Simulation summary

HSE06 run on Ga₂Gd₉Zn [Cmmm] finished: near-Fermi-level density of states (DOS, window half-width ≈ 0.4 eV) = 0.659 states/eV per atom, spin polarization P close to the Fermi level = 22.73 %, maximum atom-resolved spin moment = 8.060 μB
WC run on Cu₈In₅Ni [Amm2] finished: near-Fermi-level density of states (DOS, window half-width ≈ 0.4 eV) = 0.295 states/eV per atom
PBEsol run on CoIn₃ [P4₂/mnm], +0.8% biaxial strain in the (100) plane finished: near-Fermi-level density of states (DOS, window half-width ≈ 0.4 eV) = 0.443 states/eV per atom, energy difference ΔE with respect to the unstrained lattice = 1.241 meV atom⁻¹, average in-plane stress (σxx + σyy)/2 (tensile > 0) = 1.214 GPa
WC run on Cu3AsS4 [Pc] finished: near-Fermi-level density of states (DOS, window half-width ≈ 0.4 eV) = 0.619 states/eV per atom
r²SCAN+SOC run on MoMnAs [P-43m], +1.5% uniaxial strain along [110], other dimensions held finished: near-Fermi-level density of states (DOS, window half-width ≈ 0.4 eV) = 0.410 states/eV per atom
PBEsol run on ScTi5N6 [C2/m], at 4 GPa finished: near-Fermi-level density of states (DOS, window half-width ≈ 0.4 eV) = 0.368 states/eV per atom
PBEsol run on Co₂IrNi₂Si₁₀ [R3m], at 3 GPa finished: near-Fermi-level density of states (DOS, window half-width ≈ 0.4 eV) = 0.237 states/eV per atom
PBEsol run on Ag3BiO4 [Amm2] finished: near-Fermi-level density of states (DOS, window half-width ≈ 0.4 eV) = 0.551 states/eV per atom, energy per atom referenced to the I4̄2m atomic arrangement = -15.22 meV atom⁻¹
PBEsol run on Lu₂NO [Imma] finished: near-Fermi-level density of states (DOS, window half-width ≈ 0.4 eV) = 0.217 states/eV per atom, energy per atom referenced to the R3̄m atomic arrangement = 14.50 meV atom⁻¹
vdW-DF3-opt1 run on AgAl₈IrNi₆ [Cmmm] finished: near-Fermi-level density of states (DOS, window half-width ≈ 0.4 eV) = 0.387 states/eV per atom
OFR2 run on AlGaO₂Zr₁₂ [R3̄], +1.5% biaxial strain in the (0001) plane finished: near-Fermi-level density of states (DOS, window half-width ≈ 0.4 eV) = 0.878 states/eV per atom
PBEsol run on Hf₂MgNi₉ [P4/mmm] finished: near-Fermi-level density of states (DOS, window half-width ≈ 0.4 eV) = 0.868 states/eV per atom, spin polarization P close to the Fermi level = -16.60 %, maximum atom-resolved spin moment = 0.303 μB